{"compound": "GaZn2Ti3", "space_group": "C2/m, #12", "system": "Ga-site Cd, 1 in every 6 substituted", "method": "HSE06", "ΔE_sub [eV]": 1.51}
{"compound": "GaTlF6", "space_group": "R-3, #148", "system": "Tl-site Hg, 1 in every 4 substituted", "method": "r²SCAN", "total spin magnetic moment of the cell [Bohr magnetons]": 1, "largest on-site spin moment [Bohr magnetons]": 0.306}
{"compound": "Sn2PbTe3", "space_group": "Immm, #71", "system": "neutral Pb antisite on the Sn site, 30-atom cell, chemical potentials of the pure elements", "method": "HSE06", "remark": "doubtful: it includes the strain energy of another functional's geometry", "formation energy E_f [eV]": -0.38}
{"compound": "VPt3", "space_group": "Pm-3m", "system": "As substituting for V, 25% As", "method": "r²SCAN", "DOS near E_F (about ±0.4 eV) [states/eV per atom]": 0.872, "DOS spin polarization near E_F [%]": 42.72, "total spin magnetic moment of the cell [Bohr magnetons]": 5.015, "largest on-site spin moment [Bohr magnetons]": 1.716}
{"compound": "Pt4CoFe5", "space_group": "Pmmm, #47", "method": "r²SCAN", "ΔH_f [eV per atom]": -0.27}
{"compound": "Sn6Pb6S8Te3Se", "space_group": "Cm, #8", "method": "MS-B86bl", "remark": "doubtful: it includes the strain energy of another functional's geometry", "energy relative to the composition-weighted average of Pb3Sn3S4Se2 and Pb3Sn3S4Te2 in their P3m1 forms [meV atom⁻¹]": 3.126}
{"compound": "ordered Mg0.5Hg0.5S(010) slab", "space_group": "Cm, #8", "system": "8.2 Å thick layer", "method": "sX-LDA", "valence band maximum below the vacuum level [eV]": 6.78}
{"compound": "ZnCuAgY3Mg3", "space_group": "P-6, #174", "system": "neutral Cu antisite on the Mg site, 27-atom cell, chemical potentials of the pure elements", "method": "PBEsol", "formation energy E_f [eV]": 0.38}
{"compound": "SrBF5", "space_group": "Amm2", "method": "G0W0+BSE", "electron–hole binding energy of the lowest direct excitonic state [eV]": 1.711, "E_X (lowest bright state) [eV]": 9.660, "index of refraction at 589 nm (excitons included)": 1.417}
{"compound": "ordered InP0.4Sb0.6", "space_group": "Immm, #71", "method": "HISS", "DOS near E_F (about ±0.2 eV) [states/eV per atom]": 0.399}
{"compound": "YNi2CuGa4", "space_group": "R-3m", "method": "PBEsol", "volume [Å³ per atom]": 15.0}
{"compound": "CuKS", "space_group": "Pnma, #62", "system": "S-site I, 1 in every 8 substituted", "method": "PBEsol", "remark": "doubtful: the moment doesn't fit the electron count, so bands are partly filled on this k-mesh", "total spin magnetic moment of the cell [Bohr magnetons]": 0.779, "largest on-site spin moment [Bohr magnetons]": 0.062}
{"compound": "LaSe2", "space_group": "Immm, #71", "method": "r²SCAN", "ΔH_f [eV per atom]": -1.98}
{"compound": "Sc2Pd8Te", "space_group": "P4/mmm", "system": "neutral Pd-on-Sc antisite, 33-atom cell", "method": "HSE06", "DOS near E_F (about ±0.4 eV) [states/eV per atom]": 0.315}
{"compound": "ordered PdSe1.75S0.25", "space_group": "P3m1, #156", "method": "r²SCAN+D3(BJ)", "ΔH_f [eV per atom]": -0.32}
{"compound": "Zn3Cu3Pt2", "space_group": "Pmmm, #47", "method": "r²SCAN", "DOS near E_F (about ±0.4 eV) [states/eV per atom]": 0.280}